Calculations on CsKSi2H6 (R-3m) with r2SCAN+U ΔSCF estimate, scaled to measurement (by force constants at a structure that a learned potential relaxed and DFT didn't) yield an estimated Eem(Eu²⁺, 5d → 4f) of 2.19 eV.
With r2SCAN+U ΔSCF estimate, scaled to measurement (by force constants at a structure that a learned potential relaxed and DFT didn't), we obtain for monoclinic Ba2CaB2O6 (#12) an estimated Eem(Eu²⁺, 5d → 4f) of 2.70 eV.